DFT results

formula; symmetry; system; theory; net spin magnetization integrated over the cell [μ_B]; highest spin moment of any atom [μ_B]
epsilon-InSe; P-6m2; V substituting for Se (site 1 of 2), 1 in 16; TASK; 5; 3.061
zinc molybdate (ZnMoO4); P2/c, no. 13; Ag-on-Zn substitution, 1-in-4 replacement; PBE0-1/3; 1; 0.593